First-principles data

| Formula | Space group | Theory | Mean distance from the Zn site to its 7 nearest neighbours [Å] |
|---|---|---|---|
| ZnGe4O9 | C2 | r2SCAN | 2.336 |
| ZnGe | C2/m | PBEsol | 2.638 |